First-principles data

Compound, Space group, Functional, Volume [Å³/atom]
IrGaSr3O7, #8, r2SCAN, 13.2